Compound	Case	Theory	Remark	Result
bare (110) face of RuAl	surface Ru atom (bonded to H, 6 Al and 4 Ru; 0.1 Å above the adsorbate-free surface's top heavy atom) beside intact adsorbed Pt(MeCp)Me3, coverage 1.00 per nm²	PBEsol ΔSCF on r2SCAN+rVV10 geometries	its lab check passed, but had no case like this; partly dissociated, with a bond stretched by over 18%; its calibration, in a metal, may not carry over; at best metastable, as a reacted form is lower	binding energy of the Ru 3d5/2 photoemission line (zero at the Fermi level, calibrated using one measured line) 278.56 eV
pristine ruthenium (0001) substrate	surface Ru atom (bonded to 9 Ru, and to N of the adsorbate; level with the adsorbate-free surface's top heavy atom; one of 2 alike) beside the adsorbed product of the step SiMe3* → SiMe2* + Me* (earlier: SiMe3(NMe2) dissociates at its bond to NMe2), coverage 0.99 per nm²	RPBE ΔSCF on r2SCAN+rVV10 geometries	its lab check passed, but had no case like this; the product may have lower forms	binding energy of the Ru 3d5/2 photoemission line (zero at the Fermi level, calibrated using one measured line) 279.80 eV; Ru 3d5/2 BE shift from the substrate signal -0.19 eV